Simulation summary

Q: What does r2SCAN meta-GGA give for intermetallic CaMgZn2Al [I-4m2, tetragonal] (remark: metallic, and in good metals electrons carry most of the heat)?
A: The electronic thermal conductivity κe at 300 K estimated using the Wiedemann-Franz law is 70 W/mK, the B/G is 2.08, the longitudinal speed of sound is 5.00 km/s, the transverse wave speed cT is 2.70 km/s, the average sound speed v_avg is 3.02 km/s, the T_Debye is 328 K and the κL,min is 0.77 W/mK.

Task: estimate the r2SCAN+U+rVV10 result for the sodium lithium molybdenum bromide NaLiMoBr6 [P-31c, trigonal].
Answer: calculated Eg^dir 0.56 eV